formula	space group	theory	remark	result
Y<sub>3</sub>Mg<sub>3</sub>Zn<sub>2</sub>Al	P-62m, #189	r²SCAN	-	states at the Fermi level 0.71 per eV per atom
Y4Co2Zn3	P2/m	r²SCAN	metallic, and in good metals electrons carry most of the heat	bulk over shear modulus 2.22; longitudinal sound speed 4.16 km/s; transverse sound speed 2.21 km/s; mean sound speed 2.47 km/s; Debye temperature 268 K; minimum lattice thermal conductivity 0.63 W/(m K)
CdHClF2	P21/m, No. 11	r2SCAN+rVV10 shifted to the HSE06 gap	-	onset of direct absorption at 1 per μm 4.36 eV; calculated onset above band gap 0.29 eV; onset of direct absorption at 10 per μm 5.55 eV; direct absorption at 589 nm 0.00 per μm; efficiency of an ideal solar cell 0.5 μm thick by direct absorption 0.0 %
Ba6Au2TlI3	C2/m	r2SCAN+rVV10	-	states at the Fermi level 0.45 per eV per atom